GGA-PBEsol predicts that a (010)-oriented film of SnNi2Sb (ca. 10 Å thick, in the ordered crystal's own setting, outermost Sn sites occupied by In) has a density of states within about 0.2 eV of the Fermi energy of 0.486 states/eV per atom.
r²SCAN predicts that a (100)-oriented film of AlRu4Ti3 (~9 Å thick ({110} of the parent cubic lattice)) has a density of states within about 0.2 eV of the Fermi energy of 0.607 states/eV per atom.
GGA-PBEsol predicts that the (110) surface of Mg2Sc3Cu [P4/mmm] (4.6 Å film) has a density of states within about 0.2 eV of the Fermi energy of 1.132 states/eV per atom.
vdW-DF2 gives a (101)-oriented film of ZrScSe (ca. 10 Å thick, in the ordered crystal's own setting, outermost Sc sites occupied by Y) a density of states within about 0.2 eV of the Fermi energy of 0.931 states/eV per atom.
HSE predicts that LaSc2Ni [P4/mmm] has a density of states within about 0.2 eV of the Fermi energy of 0.889 states/eV per atom and an average vF of 4.025 10⁵ m/s.
HSE12 predicts that the (001) surface of TiCo [Cmcm] (7.9 Å film) has a density of states within about 0.2 eV of the Fermi energy of 0.296 states/eV per atom.
GGA-PBEsol gives the (001) surface of Co2Ni3Al2 [C2/m] (11.2 Å film) a density of states within about 0.2 eV of the Fermi energy of 1.130 states/eV per atom, an electron spin polarization in an energy window around EF of -53.29 % and a maximum local spin moment of 1.600 μ_B.
GGA-PBEsol gives the tetragonal Zn3Ca2Sr(110) surface [#123] (10.4 Å thick layer) a density of states within about 0.2 eV of the Fermi energy of 0.870 states/eV per atom.